When a Zn atom (bonded to 4 O; 3.58 Å from the defect) at interstitial H (charge -1; as H on metal; nearest metals In at 1.8 Å, In at 2.0 Å, Zn at 2.9 Å, Zn at 3.1 Å and In at 3.4 Å) in a-InZnO (In:Zn = 2:1) is calculated with LAK on r2SCAN geometries (remark: such values missed their lab check; a learned potential made the glass; usually not the lowest form at this charge), the QCC C_Q for Zn-67 is 21.0 MHz.
We ran LAK on r2SCAN geometries on a Zn atom (bonded to 5 O; 3.81 Å from the defect) at an O vacancy holding two H (charge 0; as two H on metals; the missing O was bonded to 1 Ga and 3 Zn; nearest metals Ga at 1.7 Å, Zn at 2.2 Å, Zn at 2.4 Å, Zn at 2.5 Å and Zn at 3.3 Å) in a-GaZnO (Ga:Zn = 1:2) (remark: such values missed their lab check; a learned potential made the glass; includes a lasting rearrangement of the glass) and found that its QCC C_Q for Zn-67 is -13.5 MHz.